Computed values

With HSE06, we obtain for Ti_Hf-C_O in ferroelectric orthorhombic hafnium oxide (charge -1, spin 1/2, on the O site with 3 Hf at a mean 2.10 Å, about C1 symmetry, nucleus: O with 3 Hf at 2.04 to 2.13 Å, 2.92 Å from the atom with the most spin) (remark: this charge is never the stable one; the electron may be partly the host's own) a Fermi contact hyperfine coupling a_iso of ¹⁷O of -8.28 MHz, an anisotropic ¹⁷O hyperfine coupling constant b (A∥ = a + 2b) of -2.50 MHz, a ¹⁷O quadrupolar coupling constant CQ of 1.84 MHz, an asymmetry of the EFG tensor of 0.74, an integrated spin magnetization in the atom's Voronoi volume of 0.015 electrons and a Ns↑ − Ns↓ in the atom's PAW sphere of 0.001 electrons. With r²SCAN on HSE06 geometries, we obtain for C on O's site next to Sr on Zr's site in monoclinic ZrO2 (space group P21/c) (charge +1, spin 1/2, on the O site with 3 Zr at a mean 2.09 Å, about C1 symmetry, nucleus: O with 4 Zr at 2.09 to 2.35 Å, 2.58 Å from the atom with the most spin) (remark: this charge is never the stable one; in a test radical the isotropic part was over 25% off the all-electron value) a Fermi contact hyperfine coupling a_iso of ¹⁷O of -4.89 MHz and an anisotropic ¹⁷O hyperfine coupling constant b (A∥ = a + 2b) of -2.64 MHz. Calculations on La_Zr-Ga_Hf in ordered Hf0.5Zr0.5O2 (space group Pc) (polar orthorhombic phase, Hf and Zr in alternate (001) planes, charge -1, spin 1/2, about C1 symmetry, nucleus: O with 1 Hf at 2.12 Å, 1 O at 2.13 Å and 2 Zr at 2.15 to 2.19 Å, with the most spin) with DD-PBE0 on HSE06 geometries (remark: this charge is never the stable one) yield a Fermi contact hyperfine coupling a_iso of ¹⁷O of -63.9 MHz, an anisotropic ¹⁷O hyperfine coupling constant b (A∥ = a + 2b) of -81.9 MHz, a ¹⁷O quadrupolar coupling constant CQ of -7.35 MHz and an integrated spin magnetization in the atom's Voronoi volume of 0.497 electrons. With PBEsol on HSE06 geometries, we obtain for F_O-Ca_Al in corundum (alumina) (charge -1, spin 1/2, about C1 symmetry, nucleus: O with 4 Al at 1.86 to 2.02 Å, 2.02 Å from the atom with the most spin) (remark: this charge is never the stable one) a Fermi contact hyperfine coupling a_iso of ¹⁷O of -64.3 MHz, an anisotropic ¹⁷O hyperfine coupling constant b (A∥ = a + 2b) of -4.27 MHz, a ¹⁷O quadrupolar coupling constant CQ of 2.24 MHz and an integrated spin magnetization in the atom's Voronoi volume of 0.036 electrons.